According to r²SCAN+rVV10, tetragonal Os3Se2Ta9W4 (P4mm) has a total magnetic moment per atom of 0.00 μ_B/atom.

According to GGA-PBEsol, half-Heusler GePtTi has a total magnetic moment per atom of 0.00 μ_B/atom.

At the r2SCAN meta-GGA level, orthorhombic B2FeNi (Pmmn) shows a total magnetic moment per atom of 0.46 μ_B/atom.

At the GGA-PBE level, hexagonal BFeW (P-62m) shows a total magnetic moment per atom of 0.00 μ_B/atom.

According to r2SCAN meta-GGA, CsAuTe (Cmcm) has a total magnetic moment per atom of 0.00 μ_B/atom.

According to GGA-PBEsol, CePt2Si2 (P4/nmm) has a total magnetic moment per atom of 0.00 μ_B/atom.

According to GGA-PBE, orthorhombic CaH6Y2 (Immm) has a total magnetic moment per atom of 0.00 μ_B/atom.

At the r2SCAN meta-GGA level, hexagonal GaLuO2 (P63/mmc) shows a total magnetic moment per atom of 0.00 μ_B/atom.

At the r2SCAN meta-GGA level, orthorhombic strontium zirconium oxide (Pnma) shows a total magnetic moment per atom of 0.00 μ_B/atom.

At the r2SCAN meta-GGA level, tetragonal CeOs2Si2 (I4/mmm) shows a total magnetic moment per atom of 0.20 μ_B/atom.

At the HSEsol level, rhombohedral CsCu3Na2P2 (R-3m) shows a total magnetic moment per atom of 0.00 μ_B/atom.

At the r2SCAN meta-GGA level, orthorhombic AgAs2CrK4 (Imm2) shows a total magnetic moment per atom of 0.00 μ_B/atom.